SnSb (100) surface (No. 119), d_slab = 8.9 Å | DFT (PBE) | γ_surf: 0.29 J m⁻²
ordered Na₀.₅Li₁.₅S (No. 227), neutral F in an interstitial position, supercell size: 24 atoms | PBE0 | theoretical largest spacing between adjacent energy levels near the Fermi level: 4.126 eV | theoretical E_LUMO − E_HOMO: 0.000 eV | total spin moment ms of the cell: 1 μB | maximum spin magnetic moment on a single atom: 0.128 μB
HfVGe, (001)-cut slab, thickness: approx. 7 Å, indexing: ordered cell, substitution: Ga for outermost Ge | DFT (PBE) | theoretical bandgap: 0.00 eV
ordered GaSe₀.₅S₀.₅ (No. 160), 2D form, N = 2 layers | PBE+D3(BJ) | average nearest-neighbor distance ⟨dNN⟩: 2.409 Å | distance between the outermost atomic planes: 12.55 Å | mean spacing of neighbouring layers: 7.832 Å
ordered CdSe₀.₇₅S₀.₂₅ (No. 215) | PBE+D3 | isotropic shear modulus μ (Hill approximation): 14.08 GPa | E_Hill: 38.77 GPa | alloy formation enthalpy from the F4̄3m parent compounds CdSe and CdS: 4.083 meV per atom | VRH Poisson's ratio: 0.377 | polycrystalline P-wave velocity: 3.654 km/s | transverse sound velocity vt of the polycrystalline aggregate: 1.624 km/s
RuCo₃Si₄ (No. 146), Zn replacing Co, substituted fraction x = 1/12 | DFT (PBE) | total spin moment ms of the cell: 0.000 μB | maximum spin magnetic moment on a single atom: 0.000 μB
GaAlNAs (P3m1), (11-20) surface, 7.1 Å film | DFT (PBEsol) | ionization potential: 5.00 eV
CaGa₃Si (100) surface (No. 107), d_slab = 4.5 Å | DFT (PBE) | average nearest-neighbor distance ⟨dNN⟩: 2.729 Å | geometric slab thickness excluding atomic radii: 2.663 Å | minimum atomic pair distance r_min: 2.563 Å
ordered Cs₀.₅Rb₀.₅Cl (101̄0) surface (No. 164), d_slab = 16.0 Å | HSE06@PBE | ionization potential: 7.29 eV
CaAu₂Cd (110) surface (No. 225), d_slab = 7.3 Å | r2SCAN meta-GGA | γ_surf: 0.67 J m⁻²
TiSSe (No. 156), neutral Ti vacancy, 27-atom host supercell, chemical potentials taken from the elemental phases | PBE+D3(BJ) | formation energy: 6.04 eV
CuZr₂Sb₃ (No. 115), neutral Zr vacancy, 24-atom host supercell, chemical potentials taken from the elemental phases | DFT (PBEsol) | formation energy: 3.03 eV
BC₂N (No. 25), Al replacing B, substituted fraction x = 1/8 | DFT (PBEsol) | unit-cell edge length a: 2.554 Å | unit-cell parameter b: 2.588 Å | c: 3.704 Å | mean distance between the dopant and its 4 nearest neighbours: 1.789 Å | relative change in volume per atom: 4.811 %
SnS (010) surface (No. 62), d_slab = 6.0 Å | DFT (PBEsol) | conduction band minimum below the vacuum level: 4.27 eV [experimental value: SnS (Pnma): electron affinity 3.65 eV (single crystal, 300 K, XPS and IPES)]
HfSiC₂ (No. 156) | PET-OMat-S (machine-learned potential) (remark: doubtful: the cell is unstable against strain in DFT) | incompressibility: 162 GPa
rock-salt TiN (Fm-3m), (001) surface, 6.3 Å film | DFT (PBE) | work function: 2.72 eV [experimental value: TiN (Fm-3m): work function 4.7 eV]